DFT results

| formula | space group | functional | crystal density [g/cm³] | signed distance to the hull of all other phases (positive above) [meV per atom] | cohesive energy per atom [eV atom⁻¹] | DOS(E<sub>F</sub>) [per eV per atom] |
|---|---|---|---|---|---|---|
| Sc3BeC | Pm-3m | r²SCAN | 2.92 | 109 | 4.99 | 0.59 |